Simulation summary

Crystal & Symmetry & Case & Theory & Calculated band gap [eV] \\
\hline
TiTaMoRu$_{3}$ & P3m1 & - & HSE & 0.0 \\
BaSr$_{2}$ZrAl$_{2}$O$_{9}$ & P$\bar{3}$m1 & +1% (0001) biaxial strain & HSE & 0.0 \\
Ga2Se5 & C2/m & - & HSE06+D3(BJ) & 1.8 \\
In$_{3}$AlTe$_{6}$ & R3 & - & HSE & 0.0 \\
Y2VAsO8 & I-4m2 & - & HSE & 5.1 \\
SrIrNiB$_{2}$ & I$\bar{4}$m2 & - & r²SCAN+rVV10 & 0.0 \\
Ca4SSe3 & P4/mmm & - & HSEsol & 3.0 \\
Zn$_{3}$Si$_{2}$GeP$_{6}$ & C2 & - & GGA-PBEsol & 0.5 \\